According to RPBE//rev-vdW-DF2, an adlayer of NH on Ru(10-11) (0.93 nm² cell) has a mean formation energy per adsorbate (13.0 per nm², against NH3(g) and H2(g)) of 0.41 eV and a mean formation energy per adsorbate (15.1 per nm², against NH3(g) and H2(g)) of 0.72 eV.

At the PBEsol ΔSCF on HSE06 geometries level, an Al atom (bonded to 3 O at 1.81 to 1.85 Å and 1 C at 2.02 Å; 1.3 Å into the amorphous Al2O3 from the interface at the C face (000-1) of 4H-SiC) in a stack of Al2O3/4H-SiC(0001) (remark: atoms' shifts narrowly missed their lab check; one small model of the interface; the frozen core made Al's shifts 12% off in test molecules) shows a core-level Al 2p binding-energy shift (relative to the mean line inside the amorphous Al2O3) of -0.20 eV, an initial-state part of the Al 2p shift (relative to the mean line inside the amorphous Al2O3) of 0.24 eV and a final-state (screening) part of the Al 2p shift (relative to the mean line inside the amorphous Al2O3) of -0.44 eV.